Si-I, Pt<sub>i</sub> center, neutral charge state, defect density 1×10²⁰ cm⁻³ | PBEsol (partly with r2SCAN force constants) + T-matrix and Boltzmann transport (remark: the same calculation in r2SCAN missed its lab check; from a small supercell, whose images affect the defect strongly; rough, as an atom is too loosely held to be harmonic; rough, as it relaxed to another structure than r2SCAN's; that move may be an artifact of one k-point; rough, as its distortion may be an artifact of one k-point) | lattice thermal conductivity at 300 K with defect scattering from force-constant changes only (defect mass neglected) 84.4 W/m·K
zinc-blende AlP [F-43m], N on P's site, neutral | PBEsol (partly with r2SCAN force constants) + T-matrix and Boltzmann transport (remark: the same calculation in r2SCAN missed its lab check) | 300 K lattice thermal conductivity at a defect density of 1E17 cm-3 82.6 W/m·K | lattice thermal conductivity at 300 K for a defect concentration of 1 × 10¹⁸ cm⁻³ 82.2 W/m·K | lattice thermal conductivity at 300 K for a defect concentration of 1 × 10¹⁹ cm⁻³ 78.9 W/m·K | lattice contribution to the thermal conductivity at 300 K with 1 × 10²⁰ defects per cm³ 61.1 W/m·K | phonon heat conductivity for 1 × 10²¹ defects per cubic centimeter at 300 K 31.5 W/m·K
BN [No. 216], P<sub>i</sub> center, 1E20 defects/cc, defect charge +1, free-carrier scattering off | PBEsol (partly with r2SCAN force constants) + T-matrix and Boltzmann transport (remark: the same calculation in r2SCAN missed its lab check on dopants that give free carriers; the defect's scattering is probably a little low) | lattice thermal conductivity at 300 K with defect scattering from force-constant changes only (defect mass neglected) 282 W/m·K
4H-SiC, Ge<sub>C</sub> center, polytype 4H, C h-site, defect charge +2, spin 2S = 2, no carrier-phonon scattering, N<sub>def</sub> = 1×10²⁰ cm⁻³, orientational average | HSE06 (partly with r2SCAN force constants) + T-matrix and Boltzmann transport (remark: the same calculation in r2SCAN missed its lab check on dopants that give free carriers; the defect's scattering is probably a little low; leaves out scattering by the defect's spin or reorientation; rough, as its electronic state depends on the k-points; the force constants are rough) | LTC at 300 K with a 20 nm boundary MFP 21.9 W/m·K | LTC at 300 K with a 100 nm boundary MFP 39.4 W/m·K | LTC at 300 K with a 1000 nm boundary MFP 51.8 W/m·K